Within DFT (PBEsol), IrGaGe (space group F-43m) is found to have a bulk elastic modulus of 149 GPa.
Al1 In1 Mo2 O8 (space group P-3m1) (biaxial ε_∥ = +0.5%, (0001) plane) was studied in DFT (PBEsol) (remark: without LO-TO splitting), where its ω_max(Γ) equals 983 cm⁻¹.
Pt3 S8 Ti1 (space group P-3m1) was studied in DFT (LDA) (remark: doubtful: it includes the strain energy of another functional's geometry), where its ΔE_f equals -0.75 eV per atom.
Within PET-MAD-S 1.6 (machine-learned potential), Al7P2As3Sb2 (space group R3m) (remark: without LO-TO splitting) is found to have an ω_max(Γ) of 435 cm⁻¹.
Within hybrid DFT (HSE06), Al1 As3 In2 (space group P3m1) is found to have a computed band gap of 0.99 eV.
Within DFT (r2SCAN), Ag4 Ge1 S6 Si1 (space group Cm) is found to have a ΔE_f of -0.37 eV per atom.
Within DFT (PBEsol), Ag2 Cs1 F3 (space group Immm) is found to have a computed E_g (direct) of 1.182 eV.
Ge1 Mg4 O8 Si1 (space group P3m1) was studied in rigid-ion Morse (force field), where its mean atomic volume equals 11.1 A^3/atom.
Ag1 P1 Sn1 (space group R3m) was studied in mBJ, where its average electron effective mass equals 0.26 m0.
Within rSCAN, RbHS (space group P21/m) is found to have a computed E_g (direct) of 3.490 eV.
Within HSE12s, Ir1 Ni1 W2 (space group Pmm2) (uniaxial strain ∥ [100]: +3%) is found to have a computed band gap of 0.00 eV.
Within DFT (r2SCAN), akimotoite (magnesium metasilicate) (space group R-3) (uniaxial strain ∥ [0001]: +4.5%) is found to have a strain averaged over the two transverse directions of -0.483 %.
Within RS-DDH, Cs1 K1 S1 (space group P4_2/mmc) is found to have a computed E_g (direct) of 3.779 eV.
Ag2 Cs2 K1 Rb1 Sb2 (space group Pm) was studied in hybrid DFT (HSE06), where its computed band gap equals 1.73 eV.
Within PET-OMat-S (machine-learned potential), WPtRu (space group P4/nmm) is found to have a frequency of the lowest Γ-point optical mode (negative values denote imaginary frequencies) of 45.94 cm⁻¹.
Ag1 Pd2 W1 (space group P4/mmm) (biaxial ε_∥ = +0.75%, (001) plane) was studied in MACE-MPA-0 (machine-learned potential) (remark: without LO-TO splitting), where its ω_max(Γ) equals 168 cm⁻¹.